TlCuZrSe$_{3}$(110) surface [Cmcm, #63], film 3.7 angstroms in thickness / LDA (remark: doubtful: the gap is so narrow that the bands may be crossed or inverted) / computed band gap 0.0 eV
TiTaMoIr [F-43m] / HSE06 / computed band gap 0.0 eV
RbNaCdO$_{2}$ [C2/c, #15] / DD-r2SCANH / computed band gap 3.6 eV
Ta$_{3}$TiPt$_{2}$Al$_{6}$ [P3m1, #156] / r²SCAN / computed band gap 0.0 eV
Mg$_{4}$La$_{2}$AuAg(110) surface [Amm2, #38], film 6.0 angstroms in thickness / HSE06 / computed band gap 0.0 eV
BaMgO2 [Pnma], (001) surface, 12.0 Å film / PBEsol / computed band gap 3.0 eV
MnFe$_{4}$PtNi$_{4}$(110) surface [P4mm, #99], film 7.2 angstroms in thickness / HSE06 / computed band gap 0.0 eV
PtTa$_{2}$Te$_{3}$Se$_{3}$ [Cm, #8] / r2SCAN+rVV10 / computed band gap 0.0 eV
RuRhZnSn [F$\bar{4}$3m, #216] / HSE06 / computed band gap 0.0 eV
Ni(0001) surface [R$\bar{3}$m, #166], film 12.0 angstroms in thickness / HSE06 / computed band gap 0.0 eV [expt.: bulk Ni (phase not stated): band gap 0 eV (a metal, no gap)]
Mg2Y3In [P-3m1], (10-10) surface, 9.1 Å film / r²SCAN / computed band gap 0.0 eV
Fr2RbLuF6 [Fm-3m], (110) surface, 13.6 Å film / HSE06 / computed band gap 7.0 eV